Ca2Pt3InAl4 (P-4m2)
functional: GGA-PBEsol
ΔHf: -0.81 eV per atom

KMoPO5Cl(100) surface (P4/nmm), film 9.7 angstroms in thickness
functional: HISS
net magnetization: 0.11 μB/atom

Pd3Te2 (Ibam)
functional: GGA-PBEsol
volume: 19.3 Å^3/atom

ScPtGe(001) surface (Pnma), film 7.4 angstroms in thickness
functional: WC
remark: doubtful: it includes the strain energy of another functional's geometry
surface formation energy: 1.85 J/m2

ordered Sn0.25Ge0.75Se2 (C2), phosphorus incorporated on the selenium sublattice (P_Se) (site 4 of 4), 1 of 24 replaced
functional: PET-OMat-S (machine-learned potential)
substitution energy: 1.46 eV

TiNi6Ga (P4/mmm)
functional: r2SCAN+rVV10
volume: 11.1 Å^3/atom

AuAgCuIn(11-20) surface (P3m1), film 4.5 angstroms in thickness
functional: r2SCAN+SOC
remark: doubtful
mean density of states in a window of roughly ±0.2 eV centred on EF: 0.368 states/eV per atom

Sr2Pd3CuZn4 (P-4m2), Au substituting for Zn (site 3 of 3), 12.5% Au
functional: GGA-PBEsol
mean density of states in a window of roughly ±0.4 eV centred on EF: 0.387 states/eV per atom

MgIrZn2(100) surface (I4/mmm), film 3.8 angstroms in thickness
functional: GGA-PBEsol
surface formation energy: 1.25 J/m2

Mg2MnGaN4(110) surface (Pmn21), film 8.5 angstroms in thickness
functional: MS1
largest atomic spin magnetic moment: 1.704 μ_B

Pt3Cu2Al3 (P4mm)
functional: EAM (force field)
remark: doubtful: it relaxed to a cell whose proportions differ from the given one's by over 8%
volume: 14.3 Å^3/atom

orthorhombic potassium metaniobate
functional: GLLB-SC
electron effective mass: 0.65 m0